Computed values

tetragonal AlCo2Hf2InIr2 in P-4m2 by PBEsol+DMFT => largest long-lived d-shell local moment in the paramagnetic state 0.723 μB, largest instantaneous d-shell moment m_inst 1.520 μB, ratio of the quasiparticle effective mass to the band mass 2.298